Simulation summary

HMnOCl (space group Cmc21), neutral Mn-on-Cl antisite, 32-atom cell | PBEsol | total spin magnetic moment of the cell: 4 μB | highest spin magnetic moment among all atomic sites: 4.209 μB
tetragonal CsCo2S2 (101) surface (space group I4/mmm), 3.6 Å film | r2SCAN | calculated VBM–CBM gap: 0.00 eV